DFT results

CaTiO3 (perovskite), (001) layer, in-plane strain εxx = εyy = -3%, Pm space group by r2SCAN+rVV10 (remark: not checked against measurements) → effective coordination number of Ti 5.6, max. Ti displacement from ideal site 0.13 Å, max. O displacement from ideal site 0.49 Å
anatase TiO2 supercell of 16 formula units with 2 Ti replaced by Er and 1 O vacancy, most stable configuration found, fully relaxed cell, P1 symmetry by r2SCAN+rVV10 (remark: not checked against measurements; the anatase cell is probably only metastable) → effective coordination number of Ti 5.6, max. Ti displacement from ideal site 0.35 Å, max. O displacement from ideal site 0.54 Å
perovskite SrTiO3, (110) film clamped to the lattice of SrVO3, space group Imm2 by r2SCAN+rVV10 (remark: not checked against measurements) → effective coordination number of Ti 6, max. Ti displacement from ideal site 0.02 Å, max. O displacement from ideal site 0.21 Å
tetragonal (P42/nmc) Hf0.5Zr0.5O2 with Ti on 6.25% of the cation sites, clamped to the polar phase's (111) plane at +3% biaxial strain, in its own lowest orientation, one quasi-random Hf15Zr15Ti2O64 cell by r2SCAN+rVV10 (remark: the tetragonal cell is distorted, and is tetragonal only on average) → effective coordination number of Ti 5.1, average first-shell bond length of Ti 1.939 Å, effective coordination number of Hf 6.3, average first-shell bond length of Hf 2.114 Å, effective coordination number of Zr 6.4, average first-shell bond length of Zr 2.147 Å
Al-substituted rutile TiO2 (8-f.u. supercell, 2 Al_Ti, 1 oxygen vacancy), lowest arrangement found, (110) film strained 50% of the way to the lattice of RuO2, space group Cm by r2SCAN+rVV10 (remark: not checked against measurements) → effective coordination number of Ti 5.3, max. Ti displacement from ideal site 0.43 Å, max. O displacement from ideal site 0.28 Å
tetragonal P42/nmc ZrO2 with Ti substituting 12.5% of the cations, +2% biaxial strain relative to the polar phase's (111) plane, lowest-energy orientation for this phase, one Zr28Ti4O64 SQS cell by r2SCAN+rVV10 (remark: the tetragonal cell is distorted, and is tetragonal only on average) → effective coordination number of Ti 4.9, average first-shell bond length of Ti 1.928 Å, effective coordination number of Zr 6.2, average first-shell bond length of Zr 2.132 Å, effective coordination number of O 3.0, average first-shell bond length of O 2.098 Å
rutile cell of 8 TiO2 formula units with substitution of 1 Al for Ti and 1 F for O, epitaxial (001) film at a biaxial strain of -2%, most stable of the arrangements tested, Cm phase by r2SCAN+rVV10 (remark: not checked against measurements) → effective coordination number of Ti 5.8, max. Ti displacement from ideal site 0.19 Å, max. O displacement from ideal site 0.07 Å, max. F displacement from ideal site 0.09 Å
(Y, Cl) co-doped anatase TiO2 (2 Y_Ti + 2 Cl_O in 8 f.u.), lowest-energy configuration found, relaxed to zero stress, space group P-1 by r2SCAN+rVV10 (remark: not checked against measurements; functionals give different forms of the anatase cell) → effective coordination number of Ti 5.1, max. Ti displacement from ideal site 0.81 Å, max. O displacement from ideal site 0.79 Å, max. Cl displacement from ideal site 1.22 Å
rutile TiO2 with 2 Al for Ti and 1 O vacancy in 8 formula units, lowest arrangement found, (110) film at -1% biaxial strain, space group Cm by r2SCAN+rVV10 (remark: not checked against measurements) → effective coordination number of Ti 5.4, max. Ti displacement from ideal site 0.45 Å, max. O displacement from ideal site 0.28 Å
Sc-substituted rutile TiO2 (12-f.u. supercell, 2 Sc_Ti, 1 oxygen vacancy), min-energy config. found, stress = 0, SG Pm by r2SCAN+rVV10 (remark: not checked against measurements; the rutile cell can't hold a distortion that may lower it) → effective coordination number of Ti 5.4, max. Ti displacement from ideal site 0.37 Å, max. O displacement from ideal site 0.19 Å
antipolar orthorhombic (Pbca) ZrO2 doped with 6.25 cat.% Ti, 0% biaxial strain relative to the polar phase's (001) plane, lowest-energy orientation for this phase, one Zr30Ti2O64 SQS cell by r2SCAN+rVV10 → effective coordination number of Ti 6.4, average first-shell bond length of Ti 2.045 Å, effective coordination number of Zr 6.8, average first-shell bond length of Zr 2.147 Å, effective coordination number of O 3.4, average first-shell bond length of O 2.136 Å
polar orthorhombic (Pca21) HfO2 with Ti on 6.25% of the cation sites, (111) thin film under -1% biaxial strain, one quasirandom Hf30Ti2O64 supercell by r2SCAN+rVV10 → effective coordination number of Ti 6.2, average first-shell bond length of Ti 2.024 Å, effective coordination number of Hf 6.8, average first-shell bond length of Hf 2.122 Å, effective coordination number of O 3.4, average first-shell bond length of O 2.113 Å
orthorhombic Pca2_1 Hf0.5Zr0.5O2 with Y and Ti on 6.25% and 3.12% of the cation sites and compensating V_O on 1.56% of the O sites, zero external stress, random alloy modelled by one Zr15Hf14Y2TiO63 SQS by r2SCAN+rVV10 → effective coordination number of Ti 5.6, average first-shell bond length of Ti 1.988 Å, effective coordination number of O 3.4, average first-shell bond length of O 2.135 Å
rutile cell of 8 TiO2 formula units with substitution of 1 Ca for Ti and 2 F for O, most stable configuration found, fully relaxed cell, P1 symmetry by r2SCAN+rVV10 (remark: not checked against measurements) → effective coordination number of Ti 5.4, max. Ti displacement from ideal site 0.25 Å, max. O displacement from ideal site 0.33 Å, max. F displacement from ideal site 0.31 Å
monoclinic HfO2 (P21/c) alloyed with Ti at 12.5% of the metal sites, 0% biaxial strain relative to the polar phase's (111) plane, lowest-energy orientation for this phase, one Hf28Ti4O64 SQS cell by r2SCAN+rVV10 (remark: the monoclinic phase is strongly distorted) → effective coordination number of Ti 5.4, average first-shell bond length of Ti 1.968 Å, effective coordination number of Hf 6.2, average first-shell bond length of Hf 2.107 Å, effective coordination number of O 3.1, average first-shell bond length of O 2.089 Å
tetragonal P42/nmc Hf0.5Zr0.5O2 with Ti substituting 3.12% of the cations, zero external stress, random alloy modelled by one Zr16Hf15TiO64 SQS by r2SCAN+rVV10 → effective coordination number of Ti 4.1, average first-shell bond length of Ti 1.880 Å, effective coordination number of Hf 6.6, average first-shell bond length of Hf 2.137 Å, effective coordination number of Zr 6.7, average first-shell bond length of Zr 2.152 Å
rock salt Al0.67Sc0.33N with Mg on 2.08% of the cation sites and Ti on 2.08% of the cation sites, stress-free, one quasi-random Al30Sc16TiMgN48 cell by r2SCAN+rVV10 → effective coordination number of Ti 5.9, average first-shell bond length of Ti 2.068 Å, effective coordination number of N 5.8, average first-shell bond length of N 2.099 Å
rutile TiO2 with 2 Al for Ti and 1 O vacancy in 8 formula units, lowest arrangement found, (110) film clamped to the lattice of MoO2, space group P1 by r2SCAN+rVV10 (remark: not checked against measurements) → effective coordination number of Ti 5.2, max. Ti displacement from ideal site 0.49 Å, max. O displacement from ideal site 0.34 Å
perovskite CaTiO3 with 1 Al substituting for Ti and 1 H interstitial per 8 formula units, most stable configuration found, fully relaxed cell, P1 symmetry by r2SCAN+rVV10 (remark: not checked against measurements) → effective coordination number of Ti 5.9, max. Ti displacement from ideal site 0.21 Å, average bond length dav of Al 1.916 Å, shortest bond distance involving aluminum 1.857 Å, effective coordination number of Al 5.9, max. Al displacement from ideal site 0.08 Å
SrTiO3 (perovskite), (001) film clamped to the lattice of SrIrO3, space group Ima2 by r2SCAN+rVV10 (remark: not checked against measurements) → effective coordination number of Ti 5.8, max. Ti displacement from ideal site 0.11 Å, max. O displacement from ideal site 0.15 Å
(La, Li) co-doped anatase TiO2 (2 La_Ti + 2 Li_i in 8 f.u.), lowest-energy configuration found, relaxed to zero stress, space group P-1 by r2SCAN+rVV10 (remark: not checked against measurements; the anatase cell is partly reconstructed) → effective coordination number of Ti 5.2, max. Ti displacement from ideal site 0.96 Å, max. O displacement from ideal site 1.27 Å, average bond length dav of Li 1.921 Å, shortest bond distance involving lithium 1.900 Å, effective coordination number of Li 5
PbTiO3 (perovskite), (001) film at 0% biaxial strain, space group Amm2 by r2SCAN+rVV10 (remark: not checked against measurements) → effective coordination number of Ti 5.1, max. Ti displacement from ideal site 0.25 Å, max. O displacement from ideal site 0.02 Å
Ruddlesden-Popper form of Sr5Ti4O13, (001) film at +2% biaxial strain, space group Cmc21 by r2SCAN+rVV10 (remark: not checked against measurements) → effective coordination number of Ti 5.7, max. Ti displacement from ideal site 0.14 Å, max. O displacement from ideal site 0.11 Å
perovskite BaTiO3 with 1 substitutional Ti_Ba and 1 V_Ba in 8 formula units, min-energy config. found, stress = 0, SG Pm by r2SCAN+rVV10 (remark: not checked against measurements) → effective coordination number of Ti 4.7, max. Ti displacement from ideal site 1.28 Å, max. O displacement from ideal site 0.60 Å
antipolar orthorhombic (Pbca) Hf0.5Zr0.5O2 with Gd on 6.25% of the cation sites, Ti on 3.12% of the cation sites and compensating vacancies on 1.56% of the O sites, stress-free, one quasi-random Zr15Hf14Gd2TiO63 cell by r2SCAN+rVV10 → effective coordination number of Ti 5.5, average first-shell bond length of Ti 1.966 Å, effective coordination number of O 3.3, average first-shell bond length of O 2.134 Å
polar orthorhombic (Pca21) HfO2 with Ti on 6.25% of the cation sites, zero external stress, random alloy modelled by one Hf30Ti2O64 SQS by r2SCAN+rVV10 → effective coordination number of Ti 6.0, average first-shell bond length of Ti 2.022 Å, effective coordination number of Hf 6.8, average first-shell bond length of Hf 2.129 Å, effective coordination number of O 3.4, average first-shell bond length of O 2.120 Å
Ruddlesden-Popper Sr2TiO4, (001) film clamped to the lattice of SrVO3, space group I4/mmm by r2SCAN+rVV10 (remark: not checked against measurements) → effective coordination number of Ti 5.9, max. Ti displacement from ideal site 0.00 Å, max. O displacement from ideal site 0.04 Å
Er-substituted rutile TiO2 (12-f.u. supercell, 2 Er_Ti, 1 oxygen vacancy), min-energy config. found, stress = 0, SG Pm by r2SCAN+rVV10 (remark: not checked against measurements; the rutile cell can't hold a distortion that may lower it; its symmetry isn't settled) → effective coordination number of Ti 5.1, max. Ti displacement from ideal site 0.42 Å, max. O displacement from ideal site 0.30 Å
perovskite CaTiO3 with 1 substitutional Ti_Ca and 1 V_Ca in 8 formula units, zero-stress geometry, most favorable configuration found, SG Pmm2 by r2SCAN+rVV10 (remark: not checked against measurements) → effective coordination number of Ti 5.4, max. Ti displacement from ideal site 0.69 Å, max. O displacement from ideal site 0.74 Å
(Ga, Cl) co-doped anatase TiO2 (1 Ga_Ti + 1 Cl_O in 8 f.u.), most stable configuration found, fully relaxed cell, P1 symmetry by r2SCAN+rVV10 (remark: not checked against measurements) → effective coordination number of Ti 5, max. Ti displacement from ideal site 0.40 Å, max. Cl displacement from ideal site 0.23 Å, max. O displacement from ideal site 0.32 Å
SrTiO3 (perovskite), strained (001) film, lattice-matched in plane to LaNiO3, I4cm structure by r2SCAN+rVV10 (remark: not checked against measurements) → effective coordination number of Ti 5.7, max. Ti displacement from ideal site 0.12 Å, max. O displacement from ideal site 0.24 Å
SrTiO3 (perovskite), (110) film at -1% biaxial strain, space group Imm2 by r2SCAN+rVV10 (remark: not checked against measurements) → effective coordination number of Ti 6, max. Ti displacement from ideal site 0.03 Å, max. O displacement from ideal site 0.17 Å